bare Ru(0001), one impact of a neutral 50 eV Ar atom, incident along the normal, on a line that passes 0.77 Å from Ru at the top and 1.30 Å from Ru 2.0 Å below the top, slab at 0 K, depths below the host's highest atom, negative above it
functional: r2SCAN molecular dynamics
remark: one trajectory, not a mean
kinetic energy of the slab (at 24.4 fs): 14.07 eV
kinetic energy of the slab (at 31.5 fs): 18.48 eV
kinetic energy of the slab (at 48.6 fs): 21.36 eV
kinetic energy of the slab (at 63.4 fs): 15.44 eV
kinetic energy of the slab (at 70.6 fs): 15.31 eV
kinetic energy of the slab (at 85 fs): 14.36 eV

self-standing graphene sheet, one impact of a neutral 25 eV F atom, incident along the normal, on a line that passes 1.10 Å from C at the top and 1.11 Å from C at the top, slab at 0 K, depths below the host's highest atom, negative above it
functional: r2SCAN molecular dynamics
remark: one trajectory, not a mean
kinetic energy of the slab (at 145.5 fs): 11.08 eV

β-phase Si₃N₄(0001) with NH₂ at 6.0 and NH at 6.0 per nm², following replacement of 6.0 NH₂ per nm² with Cl, one impact of a neutral 50 eV Ar atom, incident along the normal, on a line that passes 0.08 Å from H 0.7 Å above the top and 0.49 Å from N 0.1 Å below the top, slab at 0 K, depths below the host's highest atom, negative above it
functional: r2SCAN molecular dynamics
remark: one trajectory, not a mean
kinetic energy of the slab (at 0.8 fs): 0.00 eV
kinetic energy of the slab (at 5 fs): 0.00 eV
kinetic energy of the slab (at 9.2 fs): 0.00 eV
kinetic energy of the slab (at 13.4 fs): 0.02 eV
kinetic energy of the slab (at 17.6 fs): 0.33 eV
kinetic energy of the slab (at 22.1 fs): 5.22 eV

initially bare Si(100), with buckled dimers (p(2×2)), after adding 13.5 F per nm², one impact of a neutral 50 eV Ar atom, incident at 30° from the normal, on a line that passes 1.53 Å from F 1.0 Å above the top and 1.74 Å from F 0.9 Å above the top, slab at 0 K, depths below the host's highest atom, negative above it
functional: r2SCAN molecular dynamics
remark: one trajectory, not a mean
kinetic energy of the slab (at 27 fs): 3.91 eV
kinetic energy of the slab (at 32.3 fs): 12.56 eV
kinetic energy of the slab (at 36.2 fs): 20.75 eV
kinetic energy of the slab (at 74.3 fs): 27.46 eV
kinetic energy of the slab (at 226.9 fs): 14.55 eV
kinetic energy of the slab (at 319.3 fs): 14.10 eV

monolayer of WSe2, one impact of a neutral 50 eV Ar atom, incident along the normal, aimed at a point 0.1 Å from the middle of the widest gap between the top atoms, on a line that passes 1.81 Å from Se at the top and 1.94 Å from Se at the top, slab at 0 K, depths below the host's highest atom, negative above it
functional: r2SCAN molecular dynamics
remark: one trajectory, not a mean
kinetic energy of the slab (at 135.6 fs): 7.98 eV
kinetic energy of the slab (at 474.7 fs): 10.33 eV

bare Al(100), one impact of a neutral 50 eV Ar atom, incident along the normal, aimed at a point 0.1 Å from the highest Al atom, on a line that passes 0.10 Å from Al at the top and 1.90 Å from Al 2.1 Å below the top, slab at 0 K, depths below the host's highest atom, negative above it
functional: r2SCAN molecular dynamics
remark: one trajectory, not a mean
kinetic energy of the slab (at 0.8 fs): 0.00 eV
kinetic energy of the slab (at 5 fs): 0.00 eV
kinetic energy of the slab (at 9.2 fs): 0.00 eV
kinetic energy of the slab (at 13.4 fs): 0.04 eV
kinetic energy of the slab (at 18 fs): 3.82 eV
kinetic energy of the slab (at 19.1 fs): 9.22 eV

reconstructed F-terminated amorphous SiO₂, one impact of a neutral 5 eV F atom, incident along the normal, on a line that passes 0.56 Å from F 1.4 Å below the top and 0.92 Å from Si 2.3 Å below the top, slab at 0 K, depths below the host's highest atom, negative above it
functional: r2SCAN molecular dynamics
remark: one trajectory, not a mean; a learned potential made the glass
kinetic energy of the slab (at 88.6 fs): 2.32 eV
kinetic energy of the slab (at 112.6 fs): 1.89 eV
kinetic energy of the slab (at 154.5 fs): 2.52 eV
kinetic energy of the slab (at 196.5 fs): 2.21 eV